compound & symmetry & system & theory & remark & electron effective mass m* [m0] \\
\hline
trigonal ordered LiTaSe$_{0.5}$Te$_{1.5}$ & P3m1, trigonal & pressure: 2 GPa & TASK & doubtful & 0.46 \\